Computed values

CrIn31Sn16Se16 (space group #3)
functional: r²SCAN+rVV10
remark: the magnetic order is undecided
magnetization M: 0.00 μB/atom

Ca3Nb4O12F2 (space group #166)
functional: r²SCAN
magnetization M: 0.00 μB/atom

Zr3CBi (space group #63)
functional: r²SCAN
magnetization M: 0.00 μB/atom

Ca2YNbO6 (space group #14)
functional: r²SCAN
magnetization M: 0.00 μB/atom

SmFe4Co (space group P-6m2)
functional: r²SCAN
remark: 4f moments left out
magnetization M: 1.91 μB/atom

Zn7ReO8(O2)4 (space group #1)
functional: r²SCAN
remark: the magnetic order is undecided
magnetization M: 0.04 μB/atom

double perovskite Ca3WO6
functional: r²SCAN
magnetization M: 0.00 μB/atom

RbBaP (space group #62)
functional: HSE06
magnetization M: 0.00 μB/atom

SrMgF4 (space group #36)
functional: r²SCAN+rVV10
magnetization M: 0.00 μB/atom

Y3Co2Ge4 (space group #12)
functional: r²SCAN
magnetization M: 0.00 μB/atom

Rh2CuZn3 (space group #65)
functional: r²SCAN+rVV10
magnetization M: 0.00 μB/atom

NiC2O4 (space group P21/c)
functional: r²SCAN+rVV10
magnetization M: 0.00 μB/atom

SmAg3Se3 (space group #148)
functional: r²SCAN
remark: 4f moments left out
magnetization M: 0.00 μB/atom

ZrTiAs (space group I4/mmm)
functional: r²SCAN
magnetization M: 0.00 μB/atom

double perovskite LiBa2ReO6
functional: r²SCAN+rVV10
magnetization M: 0.00 μB/atom

La16ReO16Se3S8 (space group #8)
functional: r²SCAN
magnetization M: 0.00 μB/atom

Zn8AsP7Se8S16 (space group #8)
functional: r²SCAN+D4
magnetization M: 0.00 μB/atom

NiSnTeO6 (space group #163)
functional: r²SCAN+U
magnetization M: 0.00 μB/atom

γ-brass Fe2Zn11
functional: r²SCAN
magnetization M: 0.28 μB/atom

AgMg2GaSe4 (space group I-42m)
functional: HSE06
magnetization M: 0.00 μB/atom

GdAuTe2 (space group #156)
functional: r²SCAN+rVV10
magnetization M: 0.00 μB/atom

PaZr2 (space group #191)
functional: r²SCAN+rVV10
remark: the magnetic order is undecided
magnetization M: 0.00 μB/atom

LaBiOS2 (space group P4/nmm)
functional: HSE06+D3
magnetization M: 0.00 μB/atom

cubic HfO2 (space group Fm-3m)
functional: r²SCAN
magnetization M: 0.00 μB/atom